{"formula": "Sc5Ga2N7", "sg": "C2/m", "case": "(100) surface, 9.8 Å film", "xc": "MACE-MPA-0 (machine-learned potential)", "remark": "doubtful: the cell, or its vacuum, may be too small for this result", "surface energy [J/m2]": 1.34}
{"formula": "SrRuSi3", "sg": "I4mm", "case": "neutral silicon antisite on the ruthenium site (Si_Ru), 25-atom cell, from the pure elements", "xc": "r2SCAN+SOC", "remark": "doubtful: it includes the strain energy of another functional's geometry", "formation energy [eV]": 1.13}
{"formula": "BaLa3Sr4Zn2", "sg": "Amm2", "xc": "r2SCAN", "theoretical band gap [eV]": 0.00}
{"formula": "Ba2IrCuO6", "sg": "Fm-3m", "case": "cobalt atom occupying a copper lattice site (Co_Cu), 1 in 4", "xc": "r2SCAN", "remark": "doubtful: the run may have ended in a false, metastable or unconverged electronic or spin state", "substitution energy [eV]": -1.42}
{"formula": "KGa3", "sg": "F222", "case": "lead atom occupying a gallium lattice site (Pb_Ga) (4-fold site), 1 in 18", "xc": "PET-OMat-S+D3(BJ) (machine-learned potential)", "substitution energy [eV]": 0.87}
{"formula": "Sc3NiAl3Si2", "case": "(10-10) film, about 11 Å thick (on the ordered crystal's own axes)", "xc": "PBEsol", "density of states within about 0.2 eV of the Fermi level [states/eV per atom]": 0.364}
{"formula": "Sc4IrBi2", "sg": "I4/mcm", "xc": "MACE-MPA-0 (machine-learned potential)", "bulk modulus [GPa]": 46}
{"formula": "ScTaFe4", "sg": "F-43m", "case": "zirconium atom occupying a tantalum lattice site (Zr_Ta), 1 in 4", "xc": "MS-B86bl", "remark": "doubtful: it includes the strain energy of another functional's geometry", "substitution energy [eV]": -0.43}